Simulation summary

Formula; Space group; Method; Result
Al4Cu3Sr2Zn; P-4m2; r2SCAN meta-GGA; "mean Bader charge (Sr) 1.34 e; mean Bader charge (Cu) -1.60 e; mean Bader charge (Zn) -1.01 e; mean Bader charge (Al) 0.78 e"
HgIn2SSe3; P1; r2SCAN+rVV10; "energy above hull 16 meV/atom; cohesive energy 3.04 eV/atom; density 5.97 g/cm³; formation energy with spin-orbit coupling -0.583 eV/atom"
AgAsSr2; Fm-3m; r2SCAN+rVV10; "shear modulus 28.2 GPa; Young's modulus 69.5 GPa; Poisson ratio 0.23; density 5.40 g/cm³; hydrostatic bulk modulus 43.1 GPa; universal anisotropy index 0.29"
Ca2In3Sn3; Pmmm; r2SCAN meta-GGA; "elastic constant (C11) 64.0 GPa; elastic constant (C12) 36.6 GPa; elastic constant (C13) 38.0 GPa; elastic constant (C22) 62.6 GPa; elastic constant (C23) 35.6 GPa; elastic constant (C33) 66.8 GPa"